According to rSCAN, breithauptite (NiSb) in P63/mmc has a near-Fermi-level density of states (DOS, window half-width ≈ 0.2 eV) of 0.449 states/eV per atom and a Fermi-surface average of v$_F$ of 6.642 10⁵ m/s. According to rev-vdW-DF2, Ge$_2$Au$_2$Te$_5$ in P-3m1, No. 164 (remark: doubtful) has a near-Fermi-level density of states (DOS, window half-width ≈ 0.2 eV) of 0.410 states/eV per atom. At the PBE+D3(BJ) level, ordered Ta$_{0.5}$Nb$_{0.5}$S$_{1.5}$Se$_{0.5}$ in P3m1, No. 156 shows a near-Fermi-level density of states (DOS, window half-width ≈ 0.2 eV) of 0.833 states/eV per atom. According to r2SCAN, SrAl$_2$Si$_2$ in P-3m1, No. 164 has a near-Fermi-level density of states (DOS, window half-width ≈ 0.2 eV) of 0.084 states/eV per atom. According to LDA (VWN), β-LiAl in Fd-3m, No. 227 (-1% (111) biaxial strain) has a near-Fermi-level density of states (DOS, window half-width ≈ 0.2 eV) of 0.174 states/eV per atom and a Fermi-surface average of v$_F$ of 5.436 10⁵ m/s. According to LDA, TiMnGa$_2$ in Cmmm, No. 65 (+2.25% biaxial strain in (001), no Poisson relaxation) has a near-Fermi-level density of states (DOS, window half-width ≈ 0.2 eV) of 0.733 states/eV per atom, a degree of spin polarisation around E$_F$ of 6.36 % and a maximum local spin moment of 2.419 Bohr magnetons. According to PBEsol, TaMoN$_2$ in P3m1, No. 156 (uniaxial strain ∥ [0001]: +0.5%) has a near-Fermi-level density of states (DOS, window half-width ≈ 0.2 eV) of 0.320 states/eV per atom, a strain energy of 0.512 meV atom⁻¹ and a longitudinal stress in uniaxial tension (+) or compression (−) of 3.347 GPa. According to LDA, MnTe in P6$_3$/mmc, No. 194 (remark: doubtful) has a near-Fermi-level density of states (DOS, window half-width ≈ 0.2 eV) of 0.254 states/eV per atom. At the PBEsol level, GaBSb$_2$ in P3m1, No. 156 (at the lattice parameters of InBSb$_2$) shows a near-Fermi-level density of states (DOS, window half-width ≈ 0.2 eV) of 0.170 states/eV per atom and a Fermi-surface average of v$_F$ of 4.209 10⁵ m/s. At the PBEsol level, InNi$_3$ in Cmmm, No. 65 (at the lattice parameters of PdNi$_3$) shows a near-Fermi-level density of states (DOS, window half-width ≈ 0.2 eV) of 1.014 states/eV per atom, a degree of spin polarisation around E$_F$ of -15.59 % and a maximum local spin moment of 0.157 Bohr magnetons. According to PBE, TiWCo$_6$ in P4/mmm, No. 123 has a near-Fermi-level density of states (DOS, window half-width ≈ 0.2 eV) of 0.953 states/eV per atom. According to PBE, Mo$_3$Si in Fm-3m, No. 225 has a near-Fermi-level density of states (DOS, window half-width ≈ 0.2 eV) of 0.733 states/eV per atom and a Fermi-surface average of v$_F$ of 4.419 10⁵ m/s. According to SCAN, NbMo in Cmmm (+1.8% shear strain between [010] and [001]) has a near-Fermi-level density of states (DOS, window half-width ≈ 0.2 eV) of 0.601 states/eV per atom, a Fermi-surface average of v$_F$ of 7.773 10⁵ m/s, a strain energy of 2.194 meV atom⁻¹ and a σ$_{shear}$ of 2.288 GPa. According to WC, ordered Ba$_{0.5}$Sr$_{0.5}$RuO$_3$ in Imm2, No. 44 has a near-Fermi-level density of states (DOS, window half-width ≈ 0.2 eV) of 0.573 states/eV per atom, a degree of spin polarisation around E$_F$ of -2.23 % and a maximum local spin moment of 0.996 Bohr magnetons. At the WC level, Zn6SnPbO2 in Fm-3m shows a near-Fermi-level density of states (DOS, window half-width ≈ 0.2 eV) of 0.363 states/eV per atom. At the WC level, Pd$_3$Co$_3$GeSi$_2$ in P-6, No. 174 shows a near-Fermi-level density of states (DOS, window half-width ≈ 0.2 eV) of 0.904 states/eV per atom, a degree of spin polarisation around E$_F$ of -46.77 % and a maximum local spin moment of 0.561 Bohr magnetons. According to PBEsol, TaW$_2$Mo in P2/m, No. 10 has a near-Fermi-level density of states (DOS, window half-width ≈ 0.2 eV) of 0.376 states/eV per atom and a Fermi-surface average of v$_F$ of 7.744 10⁵ m/s. According to PBE, W$_3$Ag in P2/m, No. 10 (uniaxially strained by -3% along [010], zero transverse strain) has a near-Fermi-level density of states (DOS, window half-width ≈ 0.2 eV) of 0.654 states/eV per atom, a strain energy of 19.28 meV atom⁻¹ and a longitudinal stress in uniaxial tension (+) or compression (−) of -12.75 GPa. At the PBEsol level, Sr2NbTiO6 in P4/mmm (+1% uniaxial strain along [001]) shows a near-Fermi-level density of states (DOS, window half-width ≈ 0.2 eV) of 0.191 states/eV per atom, a strain energy of 1.209 meV atom⁻¹ and a longitudinal stress in uniaxial tension (+) or compression (−) of 3.082 GPa. According to r2SCAN, Co4HfZrSi4 in Cmmm (-3% uniaxial strain along [010]) has a near-Fermi-level density of states (DOS, window half-width ≈ 0.2 eV) of 0.540 states/eV per atom. According to r2SCAN+D3(BJ), Au$_2$Cu in P6$_3$/mmc, No. 194 has a near-Fermi-level density of states (DOS, window half-width ≈ 0.2 eV) of 0.267 states/eV per atom. At the BLYP level, B2 NiAl in Pm-3m, No. 221 shows a near-Fermi-level density of states (DOS, window half-width ≈ 0.2 eV) of 0.428 states/eV per atom and a Fermi-surface average of v$_F$ of 7.006 10⁵ m/s. According to r2SCAN, NiCoO$_2$ in R-3m, No. 166 (remark: doubtful) has a near-Fermi-level density of states (DOS, window half-width ≈ 0.2 eV) of 0.212 states/eV per atom. According to r2SCAN+rVV10, CaZrPd$_2$Pb in Cmmm, No. 65 (at 2 gigapascals) (remark: doubtful: the k-mesh, or the interpolation on it, may be too coarse) has a near-Fermi-level density of states (DOS, window half-width ≈ 0.2 eV) of 0.469 states/eV per atom. At the PBE+D3(BJ) level, ordered In$_2$S$_{0.5}$Se$_{0.5}$Te$_2$ in C2/m, No. 12 shows a near-Fermi-level density of states (DOS, window half-width ≈ 0.2 eV) of 0.338 states/eV per atom. According to PBE+D3(BJ), InB$_3$N$_3$Sb in Pmm2, No. 25 (at 4 gigapascals) (remark: doubtful) has a near-Fermi-level density of states (DOS, window half-width ≈ 0.2 eV) of 0.246 states/eV per atom. According to PBE, PtPd3SiGe3 in Pm (on the lattice of PtNi3SiGe3) has a near-Fermi-level density of states (DOS, window half-width ≈ 0.2 eV) of 0.219 states/eV per atom. At the revPBE level, LaFeSi in P4/nmm, No. 129 (uniaxial strain ∥ [110]: +1%) shows a near-Fermi-level density of states (DOS, window half-width ≈ 0.2 eV) of 0.942 states/eV per atom, a strain energy of 0.926 meV atom⁻¹ and a longitudinal stress in uniaxial tension (+) or compression (−) of 1.571 GPa. According to rSCAN, CrMoN$_2$ in P-3m1, No. 164 (-3% (10-10) biaxial strain) (remark: doubtful) has a near-Fermi-level density of states (DOS, window half-width ≈ 0.2 eV) of 0.644 states/eV per atom and a Fermi-surface average of v$_F$ of 4.388 10⁵ m/s. According to PBE+rVV10L, Ta3TiC4 in Pm-3m has a near-Fermi-level density of states (DOS, window half-width ≈ 0.2 eV) of 0.303 states/eV per atom. According to LDA, NbAl$_2$ in I4/mmm, No. 139 (at 3 gigapascals) has a near-Fermi-level density of states (DOS, window half-width ≈ 0.2 eV) of 0.716 states/eV per atom and a Fermi-surface average of v$_F$ of 4.477 10⁵ m/s. At the PBE level, HfTiTaN$_3$ in P3m1, No. 156 shows a near-Fermi-level density of states (DOS, window half-width ≈ 0.2 eV) of 0.392 states/eV per atom.